ScIr on top of AlGaN2 (10-10) by r²SCAN with HSE06 band edges (remark: this method failed its lab check) → n-type barrier height 1.57 eV, p-type barrier height 2.61 eV
NiSi2 on top of InP (110) by r²SCAN with HSE06 band edges (remark: this method failed a lab check: a barrier's change between two contacts on one III–V crystal; this method failed a lab check: a barrier's change between two nitrides or other such compounds on Si or Ge) → n-type barrier height 0.37 eV, p-type barrier height 0.97 eV
rock-salt PaAs (100) deposited on InSe (0001) [P63/mmc] by r²SCAN+rVV10 with HSE06 band edges (remark: this method failed a lab check: a barrier's change between two metals on one substrate) → n-type barrier height 0.04 eV, p-type barrier height 1.08 eV
TaPd3 on top of BAs (001) by r²SCAN with HSE06 band edges (remark: this method failed its lab check) → n-type barrier height 1.49 eV, p-type barrier height 0.27 eV